Calculated properties

When Hf₃RbCs₂Ge₃SbO₁₆ in Cmc2₁, no. 36 is calculated with r2SCANh, the calculated electronic band gap is 5.18 eV.
When GaZnAsS in Pmm2, no. 25 is calculated with HSE06, the calculated electronic band gap is 1.69 eV.
When Li2ZnIn4Se4S2 in P-3m1 is calculated with HSE06, the calculated electronic band gap is 1.62 eV.
When lanthanum tantalate (LaTaO₄) in P2₁/c, no. 14 is calculated with r2SCAN, the calculated electronic band gap is 3.95 eV.
When PtAuInBi in P-6m2 is calculated with r2SCAN, the calculated electronic band gap is 0.00 eV.
We ran HSE06 on SnSr₃Se₂S₂ in Cm, no. 8 and found that its calculated electronic band gap is 1.12 eV.
We ran r2SCAN+rVV10 on Ba₂PI in R3̄m, no. 166 and found that its calculated electronic band gap is 1.45 eV.
When ReSnO₃ in R3̄, no. 148 is calculated with HSE06, the calculated electronic band gap is 0.77 eV.
We ran r2SCAN+rVV10 on Ba4Bi2Cd2O10(O2) in P1 and found that its calculated electronic band gap is 0.65 eV.
When VAgCaO₄ in Pnma, no. 62 is calculated with r2SCAN, the calculated electronic band gap is 2.51 eV.
We ran HSE06 on B1 calcium polonide and found that its calculated electronic band gap is 2.07 eV.
We ran HSE06+D3 on As2Te in R-3 and found that its calculated electronic band gap is 0.00 eV.
When Al₆Cu₅LiSi₁₁P₂₀Se₄ in P1, no. 1 is calculated with HSE06, the calculated electronic band gap is 2.02 eV.
When MgAs₄ in P4₁2₁2, no. 92 is calculated with HSE06, the calculated electronic band gap is 1.45 eV.
When HfZrCl8 in P2 is calculated with HSE06, the calculated electronic band gap is 4.83 eV.
We ran r2SCAN-L on ZnRhMg₄ in I422, no. 97 and found that its calculated electronic band gap is 0.00 eV.
When Ba2PtTiO6 in Fm-3m is calculated with HSE06, the calculated electronic band gap is 2.48 eV.
We ran HSE06 on Rh₂Al₄O₉ in P3̄c1, no. 165 and found that its calculated electronic band gap is 3.94 eV.
We ran r2SCAN on VSnMgO₃F₃ in P2₁/c, no. 14 and found that its calculated electronic band gap is 0.71 eV.
We ran HSE06+D3 on ordered ZnSn₀.₅Ge₀.₅P₂ in I4̄, no. 82 and found that its calculated electronic band gap is 1.97 eV.
When In₂Sc₄O₉ in P3̄c1, no. 165 is calculated with HSE06, the calculated electronic band gap is 5.40 eV.
When K₂HfSi₃O₉·H₂O in P2₁2₁2₁, no. 19 is calculated with G0W0 with spin-orbit coupling, the calculated electronic band gap is 8.25 eV.
When HgSnSe3 in C222 is calculated with HSE06, the calculated electronic band gap is 1.12 eV.
When ReWVS₆ in P6₃/m, no. 176 is calculated with r2SCAN+rVV10, the calculated electronic band gap is 0.90 eV.
When Al₂AgAsTe₂ in I4̄m2, no. 119 is calculated with DD-r2SCANH with spin-orbit coupling, the calculated electronic band gap is 1.73 eV.
When Ta₃CaON₅ in P1, no. 1 is calculated with HSE06, the calculated electronic band gap is 3.00 eV.
When BeHfSi in I4₁md, no. 109 is calculated with r2SCAN+rVV10, the calculated electronic band gap is 0.00 eV.
When KCuS2 in C2/c is calculated with HSE06, the calculated electronic band gap is 1.77 eV.
We ran r2SCAN on InBiSe₂ in R3̄m, no. 166 and found that its calculated electronic band gap is 0.00 eV.
We ran DD-r2SCANH with spin-orbit coupling on Li₂RbI₂Br in Pmn2₁, no. 31 and found that its calculated electronic band gap is 6.39 eV.
We ran r2SCAN0 on Ba₂SrB₂O₆ in C2/c, no. 15 and found that its calculated electronic band gap is 7.11 eV.
We ran HSE06 on SrTa2N4 in P21/c and found that its calculated electronic band gap is 3.95 eV.